DFT results

Q: What does DFT-r2SCAN give for rhombohedral Li₇N₂I [R3m]?
A: The ΔE(VB1–VB2) is 0.00 eV.

Task: estimate the DFT-r2SCAN result for orthorhombic AcOsH₅ (actinium osmium hydride) [Cmcm].
Answer: average net Bader charge per Ac atom 2.07 e, average net Bader charge per Os atom 0.20 e and average net Bader charge per H atom -0.45 e

Task: estimate the DFT-r2SCAN result for tetragonal YRuPtSi₂ (yttrium ruthenium platinum silicide) [I-4m2].
Answer: bulk modulus K 171 GPa

Task: estimate the DFT-r2SCAN result for mertieite (Pd₈Sb₃).
Answer: shear modulus 35.1 GPa, Young's modulus 97.6 GPa, transverse contraction ratio 0.39, ρ 11 g cm⁻³, bulk modulus (K) 146 GPa and universal elastic anisotropy index 0.33

Q: What does r2SCAN+rVV10 give for monoclinic C₈H₁₀BrN₃O₂ [Cc]?
A: The electron mass 2° off the a-axis is 1.4 m_0, the electron m* at 2° relative to the a–b plane normal is 17 m_0 and the electron effective mass along [010] is 25 m_0.

Task: estimate the r2SCAN+SOC result for hexagonal ordered In₀.₂₅Al₀.₇₅Te [P6₃mc].
Answer: SOC-induced valence-band spin splitting 11 meV, valence-band spin-splitting coefficient α 0.24 eV Å, spin splitting of the conduction band 5 meV and coefficient α of the linear-in-k spin splitting in the conduction band 0.40 eV Å

Q: What does DFT-r2SCAN give for tetragonal LaRhPdGa₂ intermetallic [P4/nmm]?
A: The interband imaginary permittivity ε″ at 0.5 eV is 71, the interband imaginary permittivity ε″ at 0.75 eV is 57, the interband imaginary permittivity ε″ at 1 eV is 43, the interband imaginary permittivity ε″ at 1.25 eV is 32, the interband imaginary permittivity ε″ at 1.5 eV is 22 and the interband imaginary permittivity ε″ at 2 eV is 18.

Q: What does DFT-r2SCAN give for tetragonal Nb₂WFe intermetallic [P4/mmm]?
A: The interband imaginary permittivity ε″ at 3 eV is 20 and the interband imaginary permittivity ε″ at 5 eV is 16.

Q: What does DFT-r2SCAN give for monoclinic Ba₈PdAu₂Zn intermetallic [P2/m]?
A: The net magnetization is 0.00 Bohr magnetons per atom.

Q: What does r2SCAN+rVV10 give for LaMnInS3 [P21/m]?
A: The cell volume per atom is 24.7 Å^3/atom.

Q: What does r2SCAN+rVV10 give for monoclinic Rb₃KU₂Te₆ (rubidium potassium uranium telluride) [C2/m]?
A: The density-of-states mass of conduction electrons is 8.9 m_0, the effective conduction band density of states (300 K) is 6.7e+20 cm⁻³, the E(next same-spin CB) − E(lowest CB) is 0.24 eV, the hole effective mass m_p* is 1.8 m_0, the hole DOS effective mass is 3.4 m_0 and the effective density of states for holes at T = 300 K is 1.6e+20 cm⁻³.

Task: estimate the DFT-r2SCAN result for orthorhombic ScPt₂Cu intermetallic [Pmmm].
Answer: interband imaginary permittivity ε″ at 0.5 eV 24, interband imaginary permittivity ε″ at 0.75 eV 25, interband imaginary permittivity ε″ at 1 eV 31, interband imaginary permittivity ε″ at 1.25 eV 26, interband imaginary permittivity ε″ at 1.5 eV 26 and interband imaginary permittivity ε″ at 2 eV 23

Q: What does r2SCAN+rVV10 give for rhombohedral Rb₄Y₃PaSe₈ (rubidium yttrium protactinium selenide) [R-3m]?
A: The heat of formation is -1.90 eV atom⁻¹.

Task: estimate the DFT-r2SCAN result for monoclinic NaClO₄·H₂O [C2/c].
Answer: bulk modulus K 16 GPa

Q: What does DFT-r2SCAN give for LaZr4S8 [R-3m]?
A: The heat of formation is -1.97 eV atom⁻¹.

Q: What does r2SCAN+U give for monoclinic Ca₂FeTa₂O₈ (calcium iron tantalum oxide) [C2/c]?
A: The Ca-site V_zz is 4.19 ×10²¹ V/m², the EFG asymmetry (Ca) is 0.87, the absolute value of the nuclear quadrupole coupling constant of calcium is 4.13 MHz, the highest NQR transition frequency for Ca is 0.813 MHz, the Fe-site V_zz is 12.3 ×10²¹ V/m² and the EFG asymmetry (Fe) is 0.18.